When a W atom (in CH3Cl3W; bonded to C and 3 Cl, and to O of the surface) of the adsorbed product of the step O-WCl4* + AlMe3 → O-WMeCl3* + AlMe2Cl (earlier: WCl5 binds at O-H and loses Cl as HCl) on α-cristobalite SiO2(101) with 4.9 single silanols per nm² (coverage 0.61 per nm²) is calculated with HSE06 ΔSCF on r2SCAN+rVV10 geometries (remark: not checked against measurements; the product may have lower forms; about the mean of a spin-split line; less sure for a transition metal in a compound), the W 4f7/2 binding energy shift relative to W bonded to 6 F in gas-phase WF<sub>6</sub> is -5.63 eV.